Simulation summary

At the r²SCAN with spin–orbit coupling level, Sr2AgSb (space group #225) shows a valence spin splitting of 0.00 meV, a valence spin splitting coefficient α of 0.00 eV Å, a conduction spin splitting of 0.00 meV and a conduction spin splitting coefficient α of 0.00 eV Å. According to r²SCAN with spin–orbit coupling, K2HgPt(CN)6·2H2O (space group #14) has a valence spin splitting of 0.00 meV, a valence spin splitting coefficient α of 0.00 eV Å, a conduction spin splitting of 0.00 meV and a conduction spin splitting coefficient α of 0.00 eV Å. According to r²SCAN with spin–orbit coupling, Al(SO4)F (space group #15) has a valence spin splitting of 0.00 meV, a valence spin splitting coefficient α of 0.00 eV Å, a conduction spin splitting of 0.00 meV and a conduction spin splitting coefficient α of 0.00 eV Å. According to r²SCAN with spin–orbit coupling, C19H13BrO3S (space group P-1) has a valence spin splitting of 0.00 meV, a valence spin splitting coefficient α of 0.00 eV Å, a conduction spin splitting of 0.00 meV and a conduction spin splitting coefficient α of 0.00 eV Å.